BaMgSnSb2 (Cmc21) / HSE06 with spin–orbit coupling / S_undoped(300 K) -2 μV K⁻¹ / S_undoped(600 K) -8 μV K⁻¹ / S_undoped(900 K) -15 μV K⁻¹
GeO (Pmn2_1) / HSE06 with spin–orbit coupling / S_undoped(900 K) -54 μV K⁻¹
BiSrBS4 (C2/m) / r2SCAN with spin–orbit coupling / undoped Seebeck coefficient along the best-conducting direction at 900 K -448 μV K⁻¹ / undoped Seebeck coefficient along the second-best conducting direction at 900 K 930 μV K⁻¹ / intrinsic thermopower along the third most conductive direction at 900 K -26 μV K⁻¹
AuPrGe (P6_3mc) / r2SCAN with spin–orbit coupling (remark: The undoped crystal's own electrons and holes change the coefficient by 10 μV/K or more up to 10²¹ per cm³ at 300 K, up to 10²¹ at 600 K and up to 10²¹ at 900 K, and the second set's often at heavier doping and lower temperature too. Those values, of which some even have their sign reversed, hang on the overlap, and on giving electrons and holes the same relaxation time. r2SCAN can close a real gap. In the DFT code and without spin-orbit coupling, HSE06 gives these bands no gap) / S_undoped(300 K) -7 μV K⁻¹ / S_undoped(600 K) -12 μV K⁻¹ / S_undoped(900 K) -14 μV K⁻¹